Calculated properties

We ran r2SCAN ΔSCF on an O atom (of a hydroxyl; neighbours Zn at 2.00 Å (which has 4 O), Zn at 2.01 Å (4 O), Zn at 2.06 Å (4 O); H at 0.998 Å; 1.0 Å from the defect) at interstitial H (charge -1; as a hydroxyl; nearest metals Zn at 2.4 Å, Zn at 2.4 Å, Zn at 2.5 Å, Zn at 2.5 Å and Ga at 2.6 Å) in amorphous InGaZnO4 of low density (4.75 g/cm³) (remark: a learned potential made the glass; it may ionize in a larger cell; metals trap two of the electrons, and in HSE06 such forms are almost never as stable as charge +1; without the cell's charged background, about 0.2 eV higher per unit of positive charge) and found that its O 1s core-level shift (CLS) from the mean O binding energy in the pristine film is 1.01 eV.